DFT results

unmodified RuAl (110) surface, ordered monolayer of the carboxylic acid C12H25NO2 (R-COOH → RCOO* + ½ H2, R = 11-aminoundecyl), packing density 3.19 molecules/nm², 2 per supercell
functional: rev-vdW-DF2
remark: r2SCAN+rVV10's magnetism here may be an artefact
count of tail torsion angles in the gauche state: 0 per cell
mean molecule–substrate bond count: 2 per molecule
O(molecule)–Al(surface) bond length: 1.88 angstrom
average O(molecule)–Ru(surface) bond distance: 2.14 angstrom

bare β-Ga2O3(010), ordered monolayer of the sulfonic acid C18H38O3S (R-SO3H → RSO3* + H*, R = octadecyl, H* on a surface anion), 1.46 molecules per nm², 1 per cell
functional: rev-vdW-DF2
count of tail torsion angles in the gauche state: 0 per cell
mean molecule–substrate bond count: 2 per molecule
average O(molecule)–Ga(surface) bond distance: 1.95 angstrom